Simulation summary

When BaZnGe (P63/mmc) is calculated with rMGGAC, the density of states within about 0.2 eV of the Fermi level is 0.170 states/eV per atom.

When MgZr4Cu (P4/mmm, no. 123) is calculated with r2SCAN meta-GGA, the phonon-limited resistivity at 300 K is 65.7 μΩ cm.

When NaCaLaBr6 (P3, no. 143) is calculated with DFT (PBEsol) (remark: doubtful), the hole mass (harmonic mean over directions) is 0.836 m_e.

We ran HISS+SOC on MgAuAl4 (C2/m) (remark: without LO-TO splitting) and found that its highest zone-center phonon is 343 cm⁻¹.

We ran SOGGA on LiNbO2 (P63/mmc) and found that its static dielectric constant is 14.2.

We ran rVV10 on Hf2TaSe4Te2 (P3m1) (+0.5% uniaxial strain along [1-100]) (remark: without LO-TO splitting) and found that its highest zone-center phonon is 217 cm⁻¹.

When Mg2PdGa3 (Pmm2, no. 25) is calculated with HSE06 hybrid DFT, the formation energy is -0.38 eV per atom.

When InAl3AsSb3 (R3m) is calculated with HSE12, the theoretical band gap is 0.66 eV.

When Mg3PdZn2 (P4/mmm, no. 123) is calculated with DFT (PBEsol) (remark: without LO-TO splitting), the highest zone-center phonon is 292 cm⁻¹.

When ZrSnO4 (P2_1/c, no. 14) is calculated with DFT (PBEsol) (remark: without LO-TO splitting), the highest zone-center phonon is 744 cm⁻¹.

When In3AlAs4 (Pmm2, no. 25) is calculated with MACE-MPA-0 (machine-learned potential), the formation energy is -0.29 eV per atom.

When K2CdCl2Br2 (I4/mmm) is calculated with WC (remark: without LO-TO splitting), the highest zone-center phonon is 253 cm⁻¹.

We ran optB88-vdW on Sb2Se2Te (R3m) and found that its formation energy is -0.24 eV per atom.

When KNa2VSe4 (I-42m, no. 121) is calculated with HSE06 hybrid DFT, the hole mass (harmonic mean over directions) is 1.033 m_e.

We ran PET-OMat-S (machine-learned potential) on Cu2SiS3 (Cmc2_1, no. 36) and found that its mean lattice thermal conductivity at 300 K is 3.014 W/(m K) and its mean lattice thermal conductivity at 300 K with a single isotope of each element is 3.026 W/(m K). When it is measured, the thermal conductivity is 2.3 W/(m K) (high-temperature form, 300 K).

We ran DFT (PBEsol) on YCu2Ga3 (P6/mmm) (remark: without LO-TO splitting) and found that its highest zone-center phonon is 286 cm⁻¹.

We ran DFT (PBEsol) on WCoCu (Imm2, no. 44) and found that its lowest optical phonon at the zone centre (negative if imaginary) is 136.8 cm⁻¹.

When Ta6Cu3Ag (Amm2, no. 38) is calculated with r2SCAN meta-GGA (remark: without LO-TO splitting), the highest zone-center phonon is 203 cm⁻¹.

We ran SevenNet-0 (machine-learned potential) on CdIn4P4Se (R3m, no. 160) (+3.6% shear strain between [1-100] and [11-20]) (remark: without LO-TO splitting) and found that its highest zone-center phonon is 317 cm⁻¹.

We ran MACE-MPA-0 (machine-learned potential) on Li2NaAuO (P4/mmm, no. 123) and found that its formation energy is -1.07 eV per atom.

When AuSbSe2 (R-3m) is calculated with N12, the formation energy is -0.04 eV per atom.

When VMoP2 (Imm2, no. 44) is calculated with optB88-vdW, the density of states within about 0.2 eV of the Fermi level is 0.563 states/eV per atom and the mean Fermi velocity is 3.489 10⁵ m/s.

When LiYSSe (R3m, no. 160) is calculated with HSE06 hybrid DFT, the density is 3.975 g/cm³, the mean distance to the nearest neighbour is 2.749 Å, the lattice constant a is 3.976 Å, the lattice constant c is 18.94 Å and the mean distance from the Li site to its 6 nearest neighbours is 2.783 Å.

When Mg2PdAl (P6_3/mmc, no. 194) is calculated with DFT (PBEsol) (remark: without LO-TO splitting), the highest zone-center phonon is 323 cm⁻¹.